DFT results

According to r2SCAN ΔSCF on HSE06 geometries, a Si atom (bonded to 3 O at 1.67 to 1.71 Å; 2.2 Å from the defect's centre; 0.9 Å into the amorphous SiO2 from the interface) at an O vacancy with added 2 H (charge -2; 1.1 Å into the amorphous HfO2 from the interface) in a stack of amorphous HfO2 film on amorphous SiO2 (remark: atoms' shifts narrowly missed their lab check; one small model of the interface; the frozen core made Si's shifts 12% too large in test molecules) has a Si 2p binding energy shift relative to the average inside the defect-free amorphous SiO2 of -2.33 eV.